Calculated properties

crystal	symmetry	system	theory	remark	result
ordered GaAs0.6Sb0.4	No. 8	under biaxial strain of -2.25% in the (001) plane, other dimensions fixed	PBE	doubtful	energy relative to the unstrained cell 11.91 meV/atom
Se2W	-	atomically thin sheet, under an in-plane biaxial strain of +1.2%	GFN1-xTB (tight binding)	-	energy relative to the unstrained cell 3.725 meV/atom; mean in-plane stress, positive in tension 1.492 N/m